Computed values

compound, symmetry, system, theory, remark, result
MgGeP2, I-42d, -, r2SCAN+D3(BJ), -, atomic volume 22 Å³ per atom
SrGa3Al4, P4/mmm, -, r2SCAN, -, ΔHf -0.2 eV atom⁻¹
SnO, Pmn21, -2% biaxial strain in the (001) plane, r2SCAN+rVV10, without LO-TO splitting, top zone-centre optical mode 539 cm⁻¹
Cu2Ga2SeTe3, C2, -3.6% biaxial (001) strain at constant perpendicular cell length, HSE06, -, mean nearest-neighbour (NN) spacing 2.441 Å; shortest Te nearest-neighbour distance 2.517 Å; longest Te–neighbour distance in the first coordination sphere 2.596 Å
RbTlS5, Cm, -, LDA, -, direction-averaged hole mass mh (harmonic mean) 0.966 m0; Voigt–Reuss–Hill shear modulus 10.98 GPa; Hill Young's modulus EH 27.52 GPa; Poisson's ratio (Hill) 0.253; polycrystalline longitudinal elastic wave velocity vl 2.773 km s⁻¹
K2PbZnF6, Fm-3m, -, PBEsol, -, electron effective mass m* 0.68 m0
MnPt2Ni2, C2/m, -, LDA, -, net magnetic moment μ 0.7 Bohr magnetons per atom
TlIn3H4Te4, P1, -, vdW-DF-cx, doubtful: it includes the strain energy of another functional's geometry, ΔHf -0.1 eV atom⁻¹